## Ti₅Cr [#2]
SevenNet-l3i5 (machine-learned potential) results
remark: without LO-TO splitting
top zone-centre optical mode: 289 cm^-1